Task: estimate the HSE06 on r²SCAN+rVV10 geometries result for a free-standing (110) slab of tetragonal (P42/nmc) HfO2 with 6 cation layers (top and bottom surfaces each with 1 NH3 added per 26 Å², Miller indices of the 3.6 × 3.6 × 5.2 Å cell) (remark: not checked against measurements; it may have no barrier to the lower form; sensitive to the arrangement of H; only metastable; the k-mesh can miss a band edge).
Answer: electron affinity (from the bulk band edge, mean of both faces) 1.21 eV

Task: estimate the DFT (LDA) result for a bilayer of α-In2Se3-type In2S3 (fourfold side up) on α-In2Se3-type In2S3 (fourfold side down) sliding from AbBcA BaCcB to AbBcA CbAaC stacking (with +2% biaxial strain applied, stacking notation starts at the bottom, capitals mark anions) (remark: not checked against measurements).
Answer: lattice constant (fixed at the lone layer's with this strain) 3.901 Å, change in the electrostatic potential step (vacuum above minus below) -20.4 mV, switchable 2D polarization (half the magnitude of the change in the vertical dipole per area) 0.090 pC/m, peak interlayer shear stress 462 MPa, 2D elastic constant C11 of one layer 74.3 N/m and 2D elastic constant C12 of one layer 27.4 N/m

Task: estimate the rev-vdW-DF2 result for the band of the torsion of OH bonded to Ga (the highest in wavenumber of 3 such; one mode per cell) at the reacting site after the step O-H* + MoO2Cl2 → O-MoO2Cl* + HCl on GaAs(110), with one OH on each top Ga and one H on each top As (1.4 nm² cell) (remark: not checked against measurements; the product may have lower forms).
Answer: infrared intensity (per cell, field normal to the surface) 11 km/mol

Task: estimate the DFT-r2SCAN result for an In atom (bonded to 6 O; 3.34 Å from the defect) at an O vacancy holding one H (charge -1; as H on metal; the missing O was bonded to 2 In and 1 Ga; nearest metals In at 1.9 Å, In at 2.1 Å, Ga at 2.4 Å, Ga at 3.3 Å and Ga at 3.4 Å) in non-crystalline In–Ga–Zn oxide with [In]:[Ga]:[Zn] = 3:2:1 (remark: such values missed their lab check, which had only other elements; a learned potential made the glass; it may ionize in a larger cell; metals trap two of the electrons, and in HSE06 such forms are almost never as stable as charge +1).
Answer: quadrupole coupling C_Q of ¹¹⁵In -202 MHz and field-gradient asymmetry η 0.34

Q: What does BEEF-vdW on rev-vdW-DF2 geometries give for an ordered monolayer of the phosphonic acid C10H6F17O3P (R-PO(OH)2 → RPO3H* + H*, R = 1H,1H,2H,2H-perfluorodecyl, H* on a surface anion) on pristine (001) facet of monoclinic-phase ZrO2 (coverage 2.48 molecules nm⁻², 2 per surface cell) (remark: this kind of calculation missed its lab check; such changes were mostly too negative; the surface may rebuild to a lower form; protons moved, so the layer isn't quite the equation's product; includes a rearrangement of the surface)?
A: The change in work function on coating (the step in the vacuum level, with no band bending) is -0.23 eV.

Task: estimate the r²SCAN ΔSCF on r²SCAN+rVV10 geometries result for a surface Ga atom (bonded to 3 O, and to N of the adsorbate; 1.0 Å below the adsorbate-free surface's top heavy atom) beside the adsorbed product of the step O-H* + O-Zr(NMe2)3* → (O)2Zr(NMe2)2* + HNMe2 (earlier: Zr(NMe2)4 binds at O-H and loses NMe2 as HNMe2) on amorphous InGaZnO4 bearing 6.9 OH groups per square nanometer (surface coverage 0.86 nm⁻²) (remark: its lab check passed, but had no case like this; one small patch, and a learned potential made the glass; the surface is metastable, as it has a lower form; its calibration, in a metal, may not carry over; the product may have lower forms).
Answer: core-level Ga 2p3/2 binding energy (from the vacuum level of the adsorbate-free surface, calibrated to one measured line) 1122.09 eV

Q: What does r²SCAN+rVV10//rev-vdW-DF2 give for the elementary step CH3CH(CH3)OH* → CH3CH(CH3)O* + H* on CH2CHCH2-covered Ru(0001) with 2.9 preadsorbed CH2CHCH2 per nm² (slab area 1.02 × 10⁻¹⁴ cm² per cell) (remark: the same calculation in rev-vdW-DF2 missed its lab check on clean surfaces' barriers; it binds differently on the clean surface)?
A: The energy of the transition state less that on the clean surface, both relative to the gas is 0.00 eV.

Task: estimate the TASK result for a near-interface arsenic vacancy in the Al2O3/Ga-terminated GaAs(001) stack (1.7 Å into GaAs from interface 1 (cation-terminated top (001) face of GaAs, in contact with Al2O3)) (remark: one site in one model; the defect moves or rebonds away from this site; includes a wider rearrangement of the stack; the same calculation in HSE06 missed its lab check).
Answer: transition level above valence band of GaAs (-1/-3) 0.76 eV

Q: What does DFT-HSE06 give for the Cl_O-Ga_Al complex in α-Al2O3 (charge +2, spin 1/2, about C1 symmetry, nucleus: Al with 6 O at 1.83 to 1.98 Å, 1.94 Å from the atom with the most spin) (remark: the isotropic part lacks core polarization)?
A: The isotropic ²⁷Al hyperfine coupling a is -13.0 MHz and the axial ²⁷Al hyperfine coupling b (A∥ = a + 2b) is 0.83 MHz.

Task: estimate the DFT-HSE06 result for the Zr_Si-Zr_Si complex in alpha-quartz O2Si [P3221] (charge +1, spin 1/2, about C1 symmetry, nucleus: Si with 4 O at 1.60 to 1.62 Å, 3.26 Å from the atom with the most spin) (remark: the isotropic part lacks core polarization).
Answer: principal ²⁹Si hyperfine value (smallest in size) 0.63 MHz, principal ²⁹Si hyperfine value (middle in size) 1.88 MHz and principal ²⁹Si hyperfine value (largest in size) 2.05 MHz

Q: What does r²SCAN-D4/SMD//B3LYP-D4 with no outer waters give for the aqueous ligand substitution [CrO2(OH)2] + C4H6O6 → [CrO2(C4H5O6)(OH)] + H2O (ligand, in any protonation state: L-tartrate) (remark: not checked against measurements, and ωB97M-V/SMD's mean absolute error on binding constants is 9.3 log units)?
A: The log10 of the equilibrium constant at 25 °C is -0.9.

Q: What does PBE0-D3(BJ)//ωB97X-D3(BJ) give for the gas-phase dissociative ionization e⁻ + Mg(OH)(Me-amd) → Mg(OH)⁺ + Me-amd + 2 e⁻ (Me-amd: N,N'-dimethylacetamidinato) (remark: not checked against measurements)?
A: The thermochemical threshold energy at 0 K is 11.67 eV.